gas-phase dissociative electron attachment e⁻ + Cu(CO)2 → Cu(CO)⁻ (as loosely held pieces) + CO by r²SCAN-D4//ωB97X-D3(BJ) (remark: not checked against measurements; a ground state's spin is unsure) -> thermochemical threshold E$_{th}$(0 K) 1.16 eV
otherwise clean GaN(10-10), with one In atom in the nearest like top site that isn't bonded to the site, reaction H* + H* → H2(g) (recombinative desorption) at two bonded surface atoms (Ga-H and N-H), 1.32 nm² slab cell by HSE06-D3(BJ)//r²SCAN+rVV10 (remark: r2SCAN+rVV10 missed its lab check on barriers) -> barrier height 2.53 eV, E$_{b}$,rev referenced to the adsorbed products 0.69 eV
bcc Mo(110) / C54 TiSi2(001) junction, written from lowest layer to highest, supercell of 11:4 surface cells, strained by no more than 2%, each crystal's close-packed rows at 12° to those just beneath, a-axis shortest, c-axis longest by RPBE (remark: the same calculation in r2SCAN missed its lab check; an idealized interface) -> work of adhesion between bottom Mo and top TiSi$_{2}$ 3.53 J/m²
bare NiAl(110), surface Al atom (bonded to 6 Ni and 2 Al, and to Cl of the adsorbate; 0.2 Å above the adsorbate-free surface's top heavy atom; one of 4 alike) beside intact adsorbed MoCl5, coverage 1.08 per nm² by RPBE ΔSCF on r²SCAN+rVV10 geometries (remark: its lab check passed, but had no case like this; may be in another magnetic state; its calibration, in a metal, may not carry over) -> binding energy E$_{b}$ of the aluminum 2p3/2 level with respect to the Fermi energy after calibration to one experimental line 72.34 eV